Simulation summary

Within PET-OMAD-S+D3(BJ) (machine-learned potential), Sr2ZnAsBi (P21/m) is found to have a Voigt–Reuss–Hill shear modulus of 18.36 GPa, a Young's modulus (Voigt–Reuss–Hill average) of 46.33 GPa, an isotropic Poisson ratio (VRH) of 0.262, a longitudinal wave speed cL in a polycrystal of 3.080 km s⁻¹, a polycrystalline transverse sound velocity of 1.750 km s⁻¹ and a Debye temperature derived from elastic moduli of 188.4 K.
Within r²SCAN, LuCoPO (P4/nmm, No. 129) (-1.5% equibiaxial strain in (001)) (remark: without LO-TO splitting) is found to have a highest phonon wavenumber at q = 0 (without LO–TO splitting) of 595 1/cm.
Within HSE, BaHgAsH (P4/nmm, No. 129) (-1.5% equibiaxial strain in (001)) (remark: doubtful: it relaxed to a cell whose proportions differ from the given one's by over 8%; without LO-TO splitting) is found to have a highest phonon wavenumber at q = 0 (without LO–TO splitting) of 779 1/cm.
Within HSE, ordered InAs0.25P0.25Sb0.5 (I-4, No. 82) (-1% uniaxial strain parallel to [001]) is found to have a computed band gap Eg of 0.48 eV.